Within PBEsol, harmonic, Rb$_{2}$NaAs [Cmcm, no. 63] (element: Na) is found to have a one-dimensional root mean square displacement of sodium atoms at 298 K (PBEsol) of 0.209 Å. Within PBEsol, harmonic, NaAlSeS [Ima2] (element: Na) is found to have a one-dimensional root mean square displacement of sodium atoms at 298 K (PBEsol) of 0.204 Å.